Calculated properties

DFT (PBEsol) gives MgTaIr₂ in Fm-3m a reflectance (589 nm) of 46.34 %, a 589 nm refractive index of 3.505, a k (589 nm) of 2.415, a 193 nm refractive index of 1.416 and a k (193 nm) of 2.406.
PET-OMat-S (machine-learned potential) gives Ti₃VCr₂N₂ in P-3m1 a softest optical mode frequency at q = 0 (negative if unstable) of -73.67 cm⁻¹.
PET-MAD-S 1.6 (machine-learned potential) predicts that HfSiSe in P4/nmm has a bulk elastic modulus of 84 GPa.
N12 predicts that Au₂ZnSiS₄ in Pc (remark: doubtful: it includes the strain energy of another functional's geometry) has an E_f of -0.4 eV atom⁻¹.
MACE-MPA-0 (machine-learned potential) gives Na₂YBiO₄ in P2/m a V/N of 15 Å^3/atom.
PET-MAD-S 1.6 (machine-learned potential) gives CoNi₅S₈ in F-43m (ε_[110] = +0.8%, uniaxial) a V/N of 15 Å^3/atom.
PET-OMat-S (machine-learned potential) predicts that RhCu2Al4 in Cmmm (+1% biaxial strain in the (001) plane) has an E_strain of 2.180 meV/atom and a mean in-plane normal stress in the tension-positive convention of 2.363 GPa.
SCAN predicts that Ti₃Cu₂Ga₃ in P-62m (remark: doubtful: it includes the strain energy of another functional's geometry) has an E_f of -0.4 eV atom⁻¹.
r2SCAN meta-GGA predicts that Ta3NbFe4Co4Ga4 in P-43m has a net magnetization of 0.3 μB/atom.
DFT (PBEsol) predicts that Cd₃Be₃SSe₅ in Cm has a hole effective mass mh* harmonically averaged over directions of 0.399 mₑ.
PET-OMat-S (machine-learned potential) gives Gd₂MoO₆ in I-42m an elastic tensor component C44 of 35.29 GPa, a VRH Poisson's ratio of 0.342, a polycrystalline P-wave velocity of 5.185 km s⁻¹, a polycrystalline shear wave velocity of 2.542 km s⁻¹ and an elastic Debye temperature θD of 344.3 K.
WC gives In₂Ga₃As₅ in Imm2 ((001) in-plane biaxial strain of +2%) an E_strain of 5.510 meV/atom and a mean in-plane normal stress in the tension-positive convention of 1.692 GPa.
HSE06 hybrid DFT gives NbRuCoPt in Pmmm a mean density of states in a window of roughly ±0.2 eV centred on EF of 0.276 states/eV per atom and an avg. Fermi velocity vF of 6.750 10⁵ m/s.
r2SCAN meta-GGA gives Sn₂CdTe₃ in C2/c an average nearest-neighbor distance at the 6-coordinate Cd site of 3.093 Å.
r2SCAN meta-GGA predicts that MnFe₂Al in P4/mmm (remark: doubtful) has a softest optical mode frequency at q = 0 (negative if unstable) of 224.1 cm⁻¹.
DFT (PBEsol) predicts that SnGeS₂ in P4/mmm has a Voigt–Reuss–Hill shear modulus of 34.67 GPa, a Young's modulus (Voigt–Reuss–Hill average) of 88.56 GPa, an elastic tensor component C11 of 109.8 GPa, an elastic tensor component C12 of 73.10 GPa, an elastic tensor component C13 of 15.02 GPa and an elastic tensor component C33 of 169.9 GPa.